- monoclinic Ga2Al2NP3 in Cm: TPSS effective mass of electrons 0.33 mₑ
- trigonal Ti2SnHfS8 in P3m1: LDA (remark: doubtful: the gap is so narrow that the bands may be inverted) effective mass of electrons 0.79 mₑ
- orthorhombic Cd2ZnSSe2 in Cmc21, under uniaxial strain of -2.4% in the [100] direction: r2SCAN effective mass of electrons 0.13 mₑ
- orthorhombic CS2 in Pbcn: rev-vdW-DF2 (remark: doubtful) effective mass of electrons 1.34 mₑ
- C4H10F4GeS2 in P21/c, at 1.5 GPa: HSE06+D3(BJ) (remark: doubtful) effective mass of electrons 2.92 mₑ
- BaPb2Te3 in P-3m1, +1% biaxial strain in the (0001) plane: PBEsol effective mass of electrons 0.17 mₑ
- monoclinic Cd2SnS3 in C2/m, atomic ordering with C2/m symmetry: r2SCAN effective mass of electrons 0.24 mₑ
- monoclinic GaAl4BP6 in Cm, under uniaxial strain of +3% in the [010] direction: r2SCAN effective mass of electrons 0.38 mₑ
- monoclinic CdClI in P21/m: LDA effective mass of electrons 0.29 mₑ
- orthorhombic CaAsP in Pna21: GLLB-SC effective mass of electrons 0.88 mₑ
- Pb2HgTe2Cl2 in C2/m: GLLB-SC effective mass of electrons 0.39 mₑ
- orthorhombic C14H8Se2 in Pbca, at a pressure of 4 GPa: r²SCAN+rVV10 effective mass of electrons 1.39 mₑ